When monoclinic HfZrS₃Se (Pm, No. 6) is calculated with PBE+D3(BJ), the cell parameter a is 5.846 Å, the lattice parameter b is 3.644 Å and the c lattice constant is 6.307 Å.

We ran PBEsol on Au substituting for Ag (site 2 of 2) in Ag3O4 (P21/c) (8.33% Au) and found that its cell parameter a is 3.652 Å, its lattice parameter b is 9.134 Å, its c lattice constant is 5.643 Å, its average nearest-neighbor distance at the 4-coordinate dopant site is 1.995 Å and its volumetric strain based on volume per atom is 0.528 %.